Relaxed structures from a DFT study of Ti on W's site at the ⟨100⟩ edge dislocation in W (Im-3m)

They can include metastable forms and reference structures, such as a clean host or a free molecule. Learned potentials proposed many of the starting structures, and made any amorphous part.

The defect in the dipole's cell (TiW587), relaxed in PBEsol with the first 380 atoms held:
588
Lattice="33.445 0 0 0.0809 31.2054 2.2307 0 0 8.9226" pbc="T T T"
W 2.45 0.112 2.232
W 15.821 0.064 2.232
W 5.795 0.27 2.232
W 12.425 0.322 2.232
W 9.115 0.389 2.233
W 17.658 2.068 2.232
W 0.664 2.185 2.232
W 3.999 2.333 2.232
W 14.274 2.309 2.232
W 7.396 2.539 2.232
W 10.779 2.627 2.232
W 22.636 4.068 2.231
W 25.859 4.076 2.231
W 19.402 4.161 2.232
W 29.096 4.163 2.231
W 16.137 4.323 2.232
W 32.348 4.284 2.231
W 2.171 4.414 2.232
W 12.809 4.541 2.233
W 5.481 4.56 2.232
W 8.957 4.834 2.232
W 21.084 6.326 2.231
W 24.266 6.288 2.231
W 27.449 6.329 2.231
W 17.896 6.437 2.232
W 30.641 6.422 2.231
W 0.392 6.541 2.232
W 14.69 6.59 2.232
W 3.595 6.667 2.232
W 11.393 6.681 2.233
W 6.807 6.814 2.232
W 22.718 8.534 2.231
W 25.854 8.534 2.232
W 19.59 8.608 2.232
W 28.993 8.598 2.231
W 16.487 8.743 2.232
W 32.126 8.707 2.232
W 1.792 8.837 2.232
W 13.454 8.913 2.232
W 4.85 8.987 2.232
W 7.802 9.185 2.233
W 10.563 9.183 2.232
W 21.205 10.814 2.231
W 24.3 10.77 2.231
W 27.401 10.803 2.231
W 18.135 10.932 2.232
W 30.495 10.9 2.231
W 0.12 11.032 2.232
W 15.109 11.109 2.232
W 3.159 11.185 2.232
W 12.132 11.34 2.232
W 6.156 11.366 2.233
W 9.147 11.52 2.232
W 22.769 13.034 2.231
W 25.846 13.027 2.231
W 19.71 13.134 2.232
W 28.918 13.105 2.231
W 31.969 13.237 2.232
W 16.683 13.304 2.232
W 1.557 13.392 2.232
W 13.679 13.516 2.232
W 4.576 13.559 2.232
W 7.603 13.698 2.233
W 10.657 13.694 2.232
W 33.437 15.603 2.232
W 15.21 15.702 2.232
W 3.022 15.76 2.233
W 6.063 15.893 2.233
W 9.124 15.944 2.233
W 12.184 15.875 2.233
W 1.46 17.969 2.232
W 4.512 18.101 2.233
W 13.72 18.072 2.232
W 7.584 18.179 2.233
W 10.661 18.172 2.233
W 2.935 20.306 2.233
W 6.028 20.403 2.233
W 9.13 20.437 2.233
W 12.224 20.392 2.233
W 4.436 22.608 2.233
W 13.839 22.598 2.232
W 7.576 22.673 2.232
W 10.712 22.672 2.233
W 2.789 24.784 2.233
W 5.981 24.877 2.233
W 9.164 24.918 2.233
W 12.345 24.88 2.233
W 4.334 27.044 2.233
W 14.027 27.045 2.232
W 7.571 27.131 2.233
W 10.794 27.138 2.233
W 2.628 29.161 2.232
W 5.926 29.295 2.233
W 12.462 29.318 2.232
W 9.198 29.371 2.233
W 0.782 0.036 4.463
W 4.119 0.189 4.463
W 14.101 0.205 4.463
W 7.46 0.346 4.463
W 10.766 0.388 4.463
W 32.454 2.115 4.462
W 15.971 2.182 4.463
W 2.324 2.257 4.463
W 5.684 2.424 4.463
W 12.457 2.529 4.462
W 9.075 2.605 4.463
W 21.022 4.102 4.462
W 24.245 4.059 4.462
W 27.475 4.113 4.462
W 17.77 4.238 4.462
W 30.719 4.221 4.462
W 0.532 4.348 4.462
W 14.488 4.428 4.463
W 3.808 4.481 4.462
W 7.179 4.674 4.463
W 10.594 4.912 4.462
W 22.674 6.297 4.462
W 25.855 6.3 4.462
W 19.489 6.374 4.462
W 29.042 6.37 4.462
W 16.29 6.512 4.463
W 32.237 6.48 4.462
W 1.988 6.603 4.462
W 5.187 6.731 4.463
W 13.061 6.655 4.463
W 8.479 6.904 4.462
W 24.284 8.525 4.462
W 21.151 8.563 4.462
W 27.423 8.559 4.462
W 30.56 8.65 4.462
W 18.032 8.67 4.462
W 0.24 8.77 4.463
W 14.951 8.826 4.463
W 3.329 8.908 4.463
W 11.968 9.009 4.462
W 6.335 9.067 4.464
W 9.197 9.36 4.463
W 22.75 10.782 4.462
W 25.85 10.777 4.462
W 28.95 10.845 4.462
W 19.666 10.865 4.462
W 16.614 11.014 4.463
W 32.033 10.962 4.462
W 1.644 11.107 4.463
W 13.614 11.212 4.463
W 4.661 11.273 4.463
W 7.637 11.475 4.463
W 10.658 11.481 4.463
W 24.307 13.019 4.462
W 21.236 13.073 4.462
W 27.384 13.057 4.462
W 18.192 13.211 4.462
W 30.446 13.166 4.462
W 0.043 13.313 4.463
W 15.179 13.408 4.463
W 3.068 13.475 4.463
W 6.085 13.639 4.463
W 12.176 13.619 4.463
W 9.13 13.722 4.463
W 31.923 15.524 4.463
W 16.715 15.603 4.463
W 1.507 15.683 4.463
W 4.54 15.831 4.463
W 13.7 15.797 4.463
W 7.59 15.933 4.464
W 10.656 15.926 4.463
W 2.984 18.04 4.463
W 15.238 17.995 4.463
W 12.194 18.133 4.463
W 6.046 18.15 4.464
W 9.123 18.187 4.464
W 13.764 20.341 4.463
W 4.48 20.361 4.463
W 7.579 20.429 4.463
W 10.68 20.424 4.464
W 2.869 22.557 4.463
W 6.007 22.647 4.463
W 12.279 22.643 4.463
W 9.146 22.681 4.463
W 4.387 24.836 4.464
W 7.574 24.906 4.463
W 10.756 24.91 4.463
W 2.711 26.986 4.463
W 5.955 27.093 4.463
W 9.185 27.148 4.463
W 12.408 27.104 4.463
W 4.28 29.231 4.463
W 14.113 29.237 4.463
W 7.566 29.345 4.463
W 10.829 29.363 4.463
W 2.45 0.112 6.693
W 15.821 0.064 6.694
W 5.795 0.27 6.694
W 12.425 0.322 6.694
W 9.115 0.389 6.694
W 17.658 2.068 6.693
W 0.664 2.185 6.693
W 3.999 2.333 6.693
W 14.274 2.309 6.694
W 7.396 2.539 6.694
W 10.779 2.627 6.694
W 22.636 4.068 6.693
W 25.859 4.076 6.693
W 19.402 4.161 6.693
W 29.096 4.163 6.693
W 16.137 4.323 6.693
W 32.348 4.284 6.693
W 2.171 4.414 6.693
W 12.809 4.541 6.694
W 5.481 4.56 6.694
W 8.957 4.834 6.694
W 21.084 6.326 6.693
W 24.266 6.288 6.693
W 27.449 6.329 6.693
W 17.896 6.437 6.693
W 30.641 6.422 6.693
W 0.392 6.541 6.693
W 14.69 6.59 6.693
W 3.595 6.667 6.693
W 11.393 6.681 6.694
W 6.807 6.814 6.693
W 22.718 8.534 6.693
W 25.854 8.534 6.693
W 19.59 8.608 6.693
W 28.993 8.598 6.693
W 16.487 8.743 6.693
W 32.126 8.707 6.693
W 1.792 8.837 6.693
W 13.454 8.913 6.693
W 4.85 8.987 6.694
W 7.802 9.185 6.694
W 10.563 9.183 6.694
W 21.205 10.814 6.693
W 24.3 10.77 6.692
W 27.401 10.803 6.693
W 18.135 10.932 6.693
W 30.495 10.9 6.693
W 0.12 11.032 6.693
W 15.109 11.109 6.693
W 3.159 11.185 6.693
W 12.132 11.34 6.693
W 6.156 11.366 6.694
W 9.147 11.52 6.694
W 22.769 13.034 6.693
W 25.846 13.027 6.693
W 19.71 13.134 6.693
W 28.918 13.105 6.693
W 31.969 13.237 6.693
W 16.683 13.304 6.693
W 1.557 13.392 6.693
W 13.679 13.516 6.694
W 4.576 13.559 6.694
W 7.603 13.698 6.694
W 10.657 13.694 6.694
W 33.437 15.603 6.694
W 15.21 15.702 6.693
W 3.022 15.76 6.694
W 6.063 15.893 6.694
W 9.124 15.944 6.694
W 12.184 15.875 6.694
W 1.46 17.969 6.694
W 4.512 18.101 6.694
W 13.72 18.072 6.694
W 7.584 18.179 6.694
W 10.661 18.172 6.694
W 2.935 20.306 6.694
W 6.028 20.403 6.694
W 9.13 20.437 6.694
W 12.224 20.392 6.694
W 4.436 22.608 6.694
W 13.839 22.598 6.694
W 7.576 22.673 6.694
W 10.712 22.672 6.694
W 2.789 24.784 6.694
W 5.981 24.877 6.694
W 9.164 24.918 6.694
W 12.345 24.88 6.694
W 4.334 27.044 6.694
W 14.027 27.045 6.694
W 7.571 27.131 6.694
W 10.794 27.138 6.694
W 2.628 29.161 6.694
W 5.926 29.295 6.694
W 12.462 29.318 6.694
W 9.198 29.371 6.694
W 0.782 0.036 8.924
W 4.119 0.189 8.924
W 14.101 0.205 8.925
W 7.46 0.346 8.925
W 10.766 0.388 8.925
W 32.454 2.115 8.924
W 15.971 2.182 8.924
W 2.324 2.257 8.924
W 5.684 2.424 8.925
W 12.457 2.529 8.924
W 9.075 2.605 8.925
W 21.022 4.102 8.924
W 24.245 4.059 8.924
W 27.475 4.113 8.924
W 17.77 4.238 8.924
W 30.719 4.221 8.924
W 0.532 4.348 8.924
W 14.488 4.428 8.925
W 3.808 4.481 8.924
W 7.179 4.674 8.924
W 10.594 4.912 8.924
W 22.674 6.297 8.924
W 25.855 6.3 8.924
W 19.489 6.374 8.924
W 29.042 6.37 8.923
W 16.29 6.512 8.924
W 32.237 6.48 8.924
W 1.988 6.603 8.924
W 5.187 6.731 8.925
W 13.061 6.655 8.925
W 8.479 6.904 8.924
W 24.284 8.525 8.924
W 21.151 8.563 8.924
W 27.423 8.559 8.924
W 30.56 8.65 8.924
W 18.032 8.67 8.924
W 0.24 8.77 8.924
W 14.951 8.826 8.924
W 3.329 8.908 8.924
W 11.968 9.009 8.924
W 6.335 9.067 8.925
W 9.196 9.36 8.925
W 22.75 10.782 8.924
W 25.85 10.777 8.924
W 28.95 10.845 8.924
W 19.666 10.865 8.924
W 16.614 11.014 8.925
W 32.033 10.962 8.924
W 1.644 11.107 8.925
W 13.614 11.212 8.924
W 4.661 11.273 8.925
W 7.637 11.475 8.925
W 10.658 11.481 8.925
W 24.307 13.019 8.924
W 21.236 13.073 8.924
W 27.384 13.057 8.924
W 18.192 13.211 8.924
W 30.446 13.166 8.924
W 0.043 13.313 8.925
W 15.179 13.408 8.924
W 3.068 13.475 8.924
W 6.085 13.639 8.925
W 12.176 13.619 8.925
W 9.13 13.722 8.925
W 31.923 15.524 8.924
W 16.715 15.603 8.924
W 1.507 15.683 8.924
W 4.54 15.831 8.924
W 13.7 15.797 8.924
W 7.59 15.933 8.924
W 10.656 15.926 8.924
W 2.984 18.04 8.924
W 15.238 17.995 8.924
W 12.194 18.133 8.924
W 6.046 18.15 8.924
W 9.123 18.187 8.924
W 13.764 20.341 8.924
W 4.48 20.361 8.924
W 7.579 20.429 8.924
W 10.68 20.424 8.924
W 2.869 22.557 8.924
W 6.007 22.647 8.924
W 12.279 22.643 8.924
W 9.146 22.681 8.924
W 4.387 24.836 8.924
W 7.574 24.906 8.924
W 10.756 24.91 8.924
W 2.711 26.986 8.924
W 5.955 27.093 8.924
W 9.185 27.148 8.924
W 12.408 27.104 8.924
W 4.28 29.231 8.924
W 14.113 29.237 8.924
W 7.566 29.345 8.924
W 10.829 29.363 8.924
W 24.234 1.84 2.231
W 20.966 1.895 2.232
W 27.504 1.909 2.231
W 30.8 2.043 2.232
W 21.245 15.33 2.232
W 24.306 15.261 2.231
W 27.368 15.311 2.231
W 30.409 15.446 2.231
W 18.22 15.504 2.232
W 22.773 17.511 2.231
W 25.829 17.503 2.232
W 28.856 17.646 2.232
W 19.752 17.69 2.232
W 31.873 17.815 2.232
W 16.748 17.903 2.232
W 24.288 19.678 2.239
W 27.277 19.836 2.233
W 21.302 19.864 2.231
W 30.273 20.021 2.232
W 18.323 20.097 2.232
W 33.31 20.176 2.232
W 15.295 20.276 2.232
W 22.881 22.023 2.227
W 25.638 22.025 2.23
W 28.581 22.219 2.23
W 19.984 22.291 2.231
W 31.637 22.371 2.232
W 1.303 22.5 2.232
W 16.946 22.464 2.232
W 22.022 24.493 2.249
W 29.836 24.54 2.229
W 18.746 24.617 2.231
W 33.037 24.667 2.233
W 15.536 24.77 2.232
W 24.384 26.372 2.217
W 27.933 26.641 2.233
W 20.644 26.663 2.24
W 31.251 26.792 2.231
W 1.08 26.923 2.233
W 17.302 26.883 2.231
W 22.633 28.617 2.243
W 26.007 28.656 2.231
W 19.166 28.9 2.231
W 29.418 28.868 2.231
W 32.76 29.021 2.231
W 15.774 29.137 2.232
W 24.311 30.826 2.231
W 20.997 30.902 2.232
W 27.626 30.927 2.229
W 17.607 31.143 2.232
W 30.973 31.091 2.232
W 26.626 24.396 2.254
W 22.602 1.851 4.463
W 25.865 1.86 4.463
W 19.314 1.974 4.461
W 29.148 1.973 4.462
W 22.773 15.279 4.462
W 25.84 15.27 4.462
W 19.729 15.409 4.462
W 28.891 15.373 4.462
W 24.301 17.479 4.462
W 21.255 17.586 4.462
W 27.346 17.564 4.462
W 30.364 17.731 4.462
W 18.252 17.799 4.462
W 33.387 17.895 4.462
W 22.775 19.723 4.462
W 25.797 19.726 4.462
W 28.773 19.932 4.462
W 19.818 19.991 4.462
W 31.786 20.101 4.462
W 1.396 20.245 4.463
W 16.816 20.193 4.462
W 24.239 21.844 4.462
W 27.095 22.128 4.462
W 21.469 22.186 4.462
W 30.098 22.3 4.462
W 18.482 22.378 4.462
W 33.188 22.438 4.463
W 15.4 22.537 4.463
W 24.917 24.314 4.464
W 20.367 24.538 4.462
W 28.224 24.472 4.462
W 31.432 24.604 4.463
W 1.189 24.728 4.463
W 17.144 24.695 4.463
W 13.942 24.833 4.462
W 22.759 26.347 4.463
W 26.216 26.539 4.463
W 29.607 26.722 4.462
W 18.959 26.778 4.462
W 32.892 26.859 4.463
W 15.665 26.969 4.463
W 24.333 28.609 4.462
W 20.953 28.706 4.463
W 27.731 28.777 4.462
W 31.096 28.947 4.462
W 17.464 29.024 4.462
W 0.972 29.091 4.463
W 22.658 30.84 4.462
W 25.965 30.859 4.462
W 19.322 31.01 4.462
W 29.303 31.013 4.462
W 32.643 31.168 4.462
W 24.235 1.839 6.693
W 20.965 1.897 6.693
W 27.503 1.909 6.693
W 30.799 2.041 6.693
W 21.245 15.329 6.692
W 24.306 15.261 6.693
W 27.368 15.311 6.693
W 30.409 15.446 6.693
W 18.22 15.504 6.694
W 22.774 17.51 6.693
W 25.829 17.503 6.692
W 28.856 17.646 6.693
W 19.752 17.69 6.692
W 31.873 17.815 6.693
W 16.748 17.903 6.693
W 24.288 19.678 6.685
W 27.277 19.836 6.691
W 21.302 19.864 6.694
W 30.272 20.021 6.693
W 18.323 20.097 6.693
W 33.31 20.176 6.693
W 15.295 20.276 6.693
W 22.881 22.023 6.697
W 25.638 22.025 6.694
W 28.581 22.219 6.694
W 19.984 22.291 6.694
W 31.637 22.371 6.694
W 1.303 22.5 6.693
W 16.946 22.464 6.694
W 26.626 24.395 6.671
W 22.022 24.494 6.674
W 29.836 24.54 6.696
W 18.746 24.617 6.694
W 33.037 24.667 6.693
W 15.536 24.77 6.694
W 24.384 26.373 6.707
W 27.934 26.641 6.691
W 20.644 26.663 6.684
W 31.251 26.792 6.694
W 1.08 26.923 6.693
W 17.302 26.883 6.694
W 22.634 28.616 6.681
W 26.007 28.656 6.693
W 19.166 28.9 6.693
W 29.418 28.867 6.694
W 32.76 29.021 6.694
W 15.774 29.137 6.694
W 24.311 30.826 6.693
W 20.997 30.903 6.693
W 27.626 30.927 6.695
W 17.607 31.143 6.693
W 30.973 31.091 6.693
W 22.601 1.85 8.922
W 25.865 1.86 8.923
W 19.314 1.974 8.924
W 29.148 1.973 8.924
W 22.774 15.278 8.923
W 25.841 15.27 8.923
W 19.73 15.409 8.924
W 28.891 15.373 8.923
W 24.301 17.479 8.923
W 21.255 17.583 8.923
W 27.347 17.563 8.923
W 30.363 17.732 8.924
W 18.252 17.799 8.924
W 33.387 17.895 8.924
W 22.778 19.724 8.923
W 25.802 19.716 8.923
W 28.77 19.935 8.923
W 19.821 19.994 8.924
W 31.786 20.101 8.924
W 1.396 20.245 8.924
W 16.817 20.194 8.924
W 24.245 21.797 8.923
W 27.092 22.139 8.923
W 21.48 22.2 8.924
W 30.101 22.298 8.924
W 18.486 22.379 8.924
W 33.189 22.438 8.924
W 15.401 22.538 8.924
Ti 24.78 24.267 8.925
W 20.38 24.543 8.924
W 28.217 24.476 8.924
W 31.434 24.604 8.924
W 1.19 24.727 8.924
W 17.147 24.697 8.924
W 13.942 24.834 8.924
W 22.64 26.428 8.924
W 26.191 26.499 8.923
W 29.609 26.722 8.924
W 18.969 26.779 8.923
W 32.893 26.858 8.924
W 15.665 26.969 8.924
W 24.324 28.607 8.923
W 20.951 28.715 8.924
W 27.711 28.756 8.923
W 31.094 28.947 8.924
W 17.465 29.024 8.924
W 0.972 29.091 8.924
W 22.659 30.836 8.923
W 25.963 30.854 8.923
W 19.32 31.013 8.924
W 29.299 31.01 8.924
W 32.643 31.169 8.924
